Calculated properties

- reaction RhCp(CO)2* → RhCp(CO)* + CO* on Rh(111) precovered with 1.3 (Cp) per nm², supercell area of 1.57 nm²: harmonic transition-state theory on rev-vdW-DF2 (remark: this method missed its lab check on clean surfaces' barriers; it may split as it lands; may be too fast, as any rise to the separated fragments isn't counted) log10 of the forward rate coefficient in s⁻¹ at 200 °C 11.7, log10 of the forward rate coefficient in s⁻¹ at 300 °C 11.9, log10 of the forward rate coefficient in s⁻¹ at 400 °C 12.0
- bare silicon (001) surface with a 2×1 reconstruction, band of the Ge-Si stretch of SiH bonded to two Cl and Ge (mixed with the motion of the slab's own bonds; one mode per cell) at the reacting site after the step SiH2Cl2(g) → SiHCl2* + H* (at the two atoms of one dimer (bare Si and bare Ge)), 2.4 nm² surface cell: rev-vdW-DF2 (remark: the product may have lower forms) ⟨d⟩ of the stretching bonds 2.372 Å